Calculated properties

According to transition-state theory on rev-vdW-DF2//r2SCAN+rVV10, the reaction O-H* + Ru(EtCp)(NC4H4) → O-Ru(EtCp)* + pyrrole (Ru(EtCp)(NC4H4) = (ethylcyclopentadienyl)(pyrrolyl)ruthenium) on amorphous Al2O3 with 7.2 OH per nm² (1.11 nm² cell, gas at 10 Pa) (remark: this method missed its lab check on sticking probabilities; a lower path may exist; one patch of a glass that a learned potential made; the slab has a lower form) has an Arrhenius activation energy of the reaction from the adsorbed state at 250 °C of 1.78 eV, a log10 of the rate constant from the adsorbed state in s⁻¹ at 250 °C of -3.3, a log10 of the back-reaction rate constant in s⁻¹ at 250 °C of 11.0 and a log10 γ (γ = reaction probability per collision) at 250 °C of -5.9. According to transition-state theory on HSE06-D3(BJ)//r2SCAN+rVV10, the reaction [C8H11O2Si]* + Ru(tmm)(CO)3 → [C8H11O2Si]Ru(tmm)(CO)2* + CO (Ru(tmm)(CO)3 = tricarbonyl(trimethylenemethane)ruthenium) at a full inhibitor layer of trimethoxy(phenyl)silane (bound by SiPh(OMe)3 + H* → SiC8H11O2* + CH4O; 2.1 per nm²) on a-SiO2 with an OH site density of 4.1 sites/nm² (lateral cell area 1.45 nm², under 10 Pa of gas) (remark: not checked against measurements; an unconfirmed saddle; one patch of a glass that a learned potential made; the slab has a lower form; with estimated vibrations) has an Arrhenius activation energy of the reaction from the adsorbed state at 250 °C of 1.83 eV, a log10 of the rate constant from the adsorbed state in s⁻¹ at 250 °C of -5.7, a log10 of the back-reaction rate constant in s⁻¹ at 250 °C of 10.3 and a log10 γ (γ = reaction probability per collision) at 250 °C of -17.7. At the transition-state theory on rev-vdW-DF2//r2SCAN+rVV10 level, the reaction TiCl4 → TiCl3* + Cl* at a full inhibitor layer of (dimethylamino)trimethylsilane (bound by SiMe3(NMe2) → SiC5H14N* + ½ H2; 1.9 per nm²), less one molecule per cell, on bare Ru(0001) (1.57 nm² cell, gas at 10 Pa) (remark: not checked against measurements; an unconfirmed saddle; with estimated vibrations) shows an Arrhenius activation energy of the reaction from the adsorbed state at 250 °C of 0.61 eV, a log10 of the rate constant from the adsorbed state in s⁻¹ at 250 °C of 7.2, a log10 of the back-reaction rate constant in s⁻¹ at 250 °C of 11.1 and a log₁₀ of the forward reaction rate per surface site (s⁻¹) at 250 °C, back reaction ignored of 4.2. According to transition-state theory on HSE06-D3(BJ)//r2SCAN+rVV10, the reaction N-H* + Mo(NtBu)2(NMe2)2 → N-Mo(NtBu)2(NMe2)* + HNMe2 (Mo(NtBu)2(NMe2)2 = bis(tert-butylimido)bis(dimethylamido)molybdenum) at a full inhibitor layer of acetylacetone (enol) (bound by Hacac + NH2* → C5H7O2* + NH3; 3.4 per nm²), less one molecule per cell, on a-Si3N4 surface bearing 4.3 NH2 groups and 4.3 NH groups per nm² (lateral cell area 1.16 nm², under 10 Pa of gas) (remark: not checked against measurements; crowded by its periodic images; from a constrained structure, not a true saddle; its edge-sharing tetrahedra may be unusually reactive; one patch of a glass that a learned potential made; the slab has a lower form; with estimated vibrations) has an Arrhenius activation energy of the reaction from the adsorbed state at 250 °C of 3.43 eV and a log10 of the rate constant from the adsorbed state in s⁻¹ at 250 °C of -22.4.